Simulation summary

ordered HgIn0.5Ga1.5Te4 in C2; r2SCAN+rVV10; cell volume per atom: 32.6 Å³/atom
BaYb2Lu2O6 in Cmcm; DFT-r2SCAN; ρ: 9.60 g/cc; formation energy ΔE_cp relative to the most competing phases: 39 meV/atom; atomisation energy per atom: 6.28 eV atom⁻¹; total DOS at the Fermi energy: 0.33 per eV per atom
InGaSe2 in R3m; G0W0 from r2SCAN; minimum direct G0W0 band gap (r2SCAN starting point): 1.55 eV; G₀W₀/r²SCAN gap difference E_g(direct) − E_g(fundamental): 0.00 eV
GdCd3 in P63/mmc; DFT-r2SCAN; largest site-resolved magnetic moment: 7.26 Bohr magnetons; saturation magnetisation μ_0M_s: 0.00 T; absolute DOS spin polarization at E_F: 0.0 %; magnetic energy difference ΔE = E_other − E_FM (lowest-energy other order): -24 meV per magnetic atom
KLiBeF4 in P6_3; DFT-r2SCAN; ρ: 2.32 g/cc; formation energy ΔE_cp relative to the most competing phases: -6 meV/atom; atomisation energy per atom: 4.72 eV atom⁻¹
Rb2MgCrF6 in P4/mmm; r2SCAN+U; ρ: 4.22 g/cc; formation energy ΔE_cp relative to the most competing phases: 36 meV/atom
RbPb3O6 in C2/m; DFT-r2SCAN; magnetization M: 0.00 Bohr magnetons per atom
NiCu2Zn in P4/mmm; DFT-PBE; magnetization M: 0.00 Bohr magnetons per atom
TlNbSe3 in Cmc21; DFT-r2SCAN; cell volume per atom: 27.8 Å³/atom
NaInS2 in I4_1/amd; r2SCAN+rVV10 (remark: the crystal is unstable); energy change ΔE on losing sulfur as a solid: 1.48 eV per S atom
barium monoferrite (BaFe2O4) in P2_1; r2SCAN+U; theoretical energy gap: 3.58 eV
Mn2PdRhTe2 in P-4m2; DFT-r2SCAN; E_form: -0.46 eV atom⁻¹